Formula; Space group; Case; Method; Result; experiment
rock-salt ScN; Fm-3m; -2.4% uniaxial strain along [110]; GGA-PBEsol; "mass per unit volume 4.467 g/cm3; mean NN distance 2.211 Å; min. N–1NN distance 2.211 Å; longest N bond length in the first coordination shell 2.243 Å; mean ε_trans 0.457 %"; unstrained ScN (B1, Fm-3m): density = 4.21 g/cm³
In2GaScN4; P3m1; -; GGA-PBEsol; "mass per unit volume 5.874 g/cm3; mean NN distance 2.053 Å; a-axis length 3.436 Å; c 11.07 Å; average of the 4 shortest interatomic distances from the Sc site 2.082 Å"; -
CsNaF2; P4/mmm; -; GGA-PBE; "mass per unit volume 3.511 g/cm3; mean NN distance 2.821 Å; a-axis length 4.032 Å; c 5.641 Å; average of the 6 shortest interatomic distances from the Na site 2.841 Å"; -
CrMnZnAl9; P-6m2; -; GGA-PBE; "mass per unit volume 3.609 g/cm3; mean NN distance 2.601 Å; a-axis length 8.560 Å; c 3.010 Å; average of the 11 shortest interatomic distances from the Cr site 2.673 Å"; -
AgCl; F4̄3m, cubic; -; GGA-PBE; "mass per unit volume 4.295 g/cm3; mean NN distance 2.621 Å; a-axis length 6.052 Å; average of the 4 shortest interatomic distances from the Cl site 2.621 Å"; AgCl (Fm-3m): density = 5.56 g/cm³ (single crystal, 293 K)
Sr2MnCoO6; Fm-3m; -2.4% uniaxial strain along [110]; GGA-PBE; "mass per unit volume 5.684 g/cm3; mean NN distance 2.058 Å; min. O–1NN distance 1.902 Å; longest O bond length in the first coordination shell 1.956 Å; mean ε_trans 0.628 %"; -
NbSnS₂Se₂; P3m1, trigonal; -; rev-vdW-DF2; "mass per unit volume 5.467 g/cm3; mean NN distance 2.598 Å; a-axis length 3.530 Å; c 12.20 Å; average of the 6 shortest interatomic distances from the Nb site 2.574 Å"; -
Y2BiAlO6; Fm-3m; -; GGA-PBE; "mass per unit volume 6.268 g/cm3; mean NN distance 2.096 Å; a-axis length 8.144 Å; average of the 6 shortest interatomic distances from the Bi site 2.220 Å"; -
NiGe; P6₃/mmc, hexagonal; -; GGA-PBEsol; "mass per unit volume 8.013 g/cm3; mean NN distance 2.405 Å; a-axis length 3.595 Å; c 4.863 Å; shortest interatomic distance involving Ni 2.405 Å"; -
RuMnCoSi; F4̄3m, cubic; -; GGA-PBEsol; "mass per unit volume 8.611 g/cm3; mean NN distance 2.478 Å; a-axis length 5.723 Å; average of the 8 shortest interatomic distances from the Mn site 2.478 Å"; -
TaNbC2; P-6; -; GGA-PBEsol; "mass per unit volume 10.37 g/cm3; mean NN distance 2.155 Å; a-axis length 5.246 Å; c 6.005 Å; average of the 5 shortest interatomic distances from the C site 2.178 Å"; -
V2Se5; I4/mmm; -; GGA-PBE; "mass per unit volume 3.396 g/cm3; mean NN distance 2.331 Å; a-axis length 6.474 Å; c 11.59 Å; average of the 2 shortest interatomic distances from the Se site 2.353 Å"; -